DFT results

[r²SCAN] a-InGaZnO (In:Ga:Zn = 1:2:1), O atom (bonded to 2 Ga and 1 Zn; 2.91 Å from the defect) at an O vacancy holding one H (charge -1; as H on metal; the missing O was bonded to 2 In and 1 Ga; nearest metals Zn at 1.6 Å, Ga at 1.7 Å, In at 2.3 Å, In at 2.5 Å and In at 3.7 Å) (remark: such values missed their lab check; a learned potential made the glass; metals trap two of the electrons, and in HSE06 such forms are almost never as stable as charge +1): ¹⁷O quadrupole coupling constant (C_Q) = -5.13 MHz, EFG asymmetry parameter η = 0.71
[r²SCAN with semicore states] amorphous oxide of In and Zn in the atomic ratio 1:2, O atom (bonded to 2 In and 2 Zn at 1.99 to 2.29 Å), melt-quench model no. 6, without defects (remark: such values missed their lab check; a learned potential made the glass; the sign means little, as η is near 1): ¹⁷O quadrupole coupling constant (C_Q) = 0.79 MHz
[LAK on r²SCAN geometries] a-InGaZnO (In:Ga:Zn = 1:1:2), O atom (bonded to 1 In and 3 Zn; 2.56 Å from the defect) at an O vacancy with one H 2.1 Å away (charge -1; as H on metal; the missing O was bonded to 1 Ga and 3 Zn; the metals nearest to the vacant site are Ga at 1.5 Å, Zn at 1.7 Å, Zn at 1.8 Å, Zn at 2.0 Å and Zn at 3.3 Å) (remark: such values missed their lab check; a learned potential made the glass; it may ionize in a larger cell; metals trap two of the electrons, and in HSE06 such forms are almost never as stable as charge +1): ¹⁷O quadrupole coupling constant (C_Q) = -2.15 MHz
[HSE06 on r²SCAN geometries] a-InGaZnO (In:Ga:Zn = 3:2:1), O atom (neighbours Ga at 1.85 Å (which has 4 O), In at 2.19 Å (6 O), In at 2.22 Å (4 O); 3.24 Å from the defect) at an O vacancy (charge 0; the missing O was bonded to 3 In and 1 Zn; nearest metals In at 1.9 Å, Zn at 1.9 Å, In at 2.1 Å, In at 3.2 Å and Zn at 3.5 Å) (remark: such values missed their lab check; a learned potential made the glass; it may ionize in a larger cell): ¹⁷O quadrupole coupling constant (C_Q) = 4.98 MHz, EFG asymmetry parameter η = 0.68
[LAK on r²SCAN geometries] amorphous oxide of Ga and Zn in the atomic ratio 1:1, O atom (bonded to 2 Ga and 1 Zn at 1.83 to 1.90 Å) (the lower in coupling of 2 such), melt-quench model no. 8, without defects (remark: such values missed their lab check; a learned potential made the glass; the sign means little, as η is near 1): ¹⁷O quadrupole coupling constant (C_Q) = -3.20 MHz
[r²SCAN] amorphous oxide of In and Ga in the atomic ratio 1:2, O atom (of a hydroxyl; neighbours Ga at 1.87 Å (which has 4 O), Ga at 2.20 Å (5 O), Ga at 2.31 Å (5 O); H at 1.008 Å; 1.01 Å from the defect) at interstitial H (charge +1; as a hydroxyl; nearest metals Ga at 2.2 Å, Ga at 2.4 Å, Ga at 2.7 Å, Ga at 2.7 Å and Ga at 2.8 Å) (remark: such values missed their lab check; a learned potential made the glass; includes a lasting rearrangement of the glass; the sign means little, as η is near 1): ¹⁷O quadrupole coupling constant (C_Q) = 4.47 MHz, EFG asymmetry parameter η = 0.82
[HSE06 on r²SCAN geometries] a-InGaZnO (In:Ga:Zn = 1:3:6), O atom (bonded to 1 In, 1 Ga and 2 Zn; 2.92 Å from the defect) at an O vacancy holding one H (charge -1; as H on metal; the missing O was bonded to 1 Ga and 3 Zn; nearest metals Ga at 1.8 Å, Zn at 2.0 Å, Zn at 2.0 Å, Zn at 2.6 Å and In at 3.3 Å) (remark: such values missed their lab check; a learned potential made the glass; it may ionize in a larger cell; metals trap two of the electrons, and in HSE06 such forms are almost never as stable as charge +1; the sign means little, as η is near 1): ¹⁷O quadrupole coupling constant (C_Q) = 3.15 MHz
[r²SCAN] amorphous oxide of In and Ga in the atomic ratio 2:1, O atom (bonded to 4 In; 3.37 Å from the defect) at an O vacancy with one H 2.6 Å away (charge -1; as H on metal; the missing O was bonded to 2 In and 1 Ga; the metals nearest to the vacant site are In at 1.4 Å, In at 1.9 Å, Ga at 2.2 Å, In at 3.4 Å and In at 3.4 Å) (remark: such values missed their lab check; a learned potential made the glass; metals trap two of the electrons, and in HSE06 such forms are almost never as stable as charge +1): ¹⁷O quadrupole coupling constant (C_Q) = 2.09 MHz, EFG asymmetry parameter η = 0.66